{"compound": "Ga4Al4N5As3", "space_group": "Cm", "system": "neutral Ga-on-As antisite (next to 4 Ga), 32-atom cell", "method": "WC", "density of electronic states g(E) within roughly 0.4 eV on either side of the Fermi level [states/eV per atom]": 0.108}